DFT results

Task: estimate the HSE06 result for ZrSnO₃ (R3m, rhombohedral).
Answer: computed minimum direct energy gap 3.76 eV

Q: What does r2SCAN give for orthorhombic HoNiO₃ (remark: 4f levels left out)?
A: The computed minimum direct energy gap is 0.38 eV.

Task: estimate the HSE06 result for Be₂Si₂AsP₃ (C2, monoclinic).
Answer: computed minimum direct energy gap 1.76 eV, computed band gap in the presence of spin-orbit coupling 1.61 eV, D_calc 2.94 g/cc and signed distance to the hull of all other phases (positive above) 5 meV per atom

Q: What does HSE06 give for LuCuW₂O₈ (P2/c, monoclinic)?
A: The computed minimum direct energy gap is 2.21 eV and the computed band gap in the presence of spin-orbit coupling is 1.98 eV.

Task: estimate the HSE06 result for alpha-LiFeO2-type LiInO₂.
Answer: computed minimum direct energy gap 4.15 eV, D_calc 5.84 g/cc and signed distance to the hull of all other phases (positive above) -35 meV per atom

Q: What does HSE06 give for YScSe3 (Cmcm)?
A: The computed minimum direct energy gap is 1.42 eV.

Experimentally, CaGe2O5 (phase not stated) has a density of 4.86 g/cm³.
Q: What does HSE06 give for post-titanite CaGe₂O₅?
A: The computed minimum direct energy gap is 4.89 eV, the computed band gap in the presence of spin-orbit coupling is 4.89 eV, the D_calc is 5.07 g/cc and the signed distance to the hull of all other phases (positive above) is 5 meV per atom.

Q: What does HSE06 give for CuMg₂GaS₄ (Pmn2₁, orthorhombic)?
A: The computed minimum direct energy gap is 3.04 eV and the computed band gap in the presence of spin-orbit coupling is 3.03 eV.

In the lab, Ba2PbO4 (I4/mmm) shows a density of 7.34 g/cm³ (tetragonal).
Q: What does HSE06 give for Ruddlesden-Popper Ba2PbO4 (I4/mmm)?
A: The computed minimum direct energy gap is 3.28 eV, the D_calc is 7.37 g/cc and the signed distance to the hull of all other phases (positive above) is -25 meV per atom.

In experiments on Y2CdS4 (Fd-3m), the density is 3.94 g/cm³ (spinel, calculated from X-ray cell).
Task: estimate the HSE06 result for Y₂CdS₄ thiospinel.
Answer: computed minimum direct energy gap 2.11 eV, D_calc 3.91 g/cc and signed distance to the hull of all other phases (positive above) -1 meV per atom

Q: What does HSE06 give for CaBi₂Se₄ (R-3m, rhombohedral)?
A: The computed minimum direct energy gap is 1.31 eV.

Q: What does r2SCANh give for Ba₃Sc₂WO₉ (P-3m1, trigonal)?
A: The computed minimum direct energy gap is 3.82 eV, the computed band gap in the presence of spin-orbit coupling is 3.65 eV, the D_calc is 6.60 g/cc and the signed distance to the hull of all other phases (positive above) is -46 meV per atom.